First-principles data

compound, case, functional, remark, "silicon-chlorine distance in the transition-state geometry, for the bond that forms [angstrom]", "Si–Si distance at the saddle point, bond broken by the reaction [angstrom]", lower bound on the imaginary-mode wavenumber of the transition state [cm^-1]
Si(100) 2×1 with both atoms of every dimer bearing one Cl, "etch step (*Si)2(*SiCl)SiCl + Cl(g) → (*Si)(*SiCl)SiCl2 + *Si• (Cl• breaking the Si-Si back bond; biaxially strained by +2%), 1.23 nm² cell", r2SCAN+rVV10, the saddle may be that of another motion, 3.74, 2.38, 33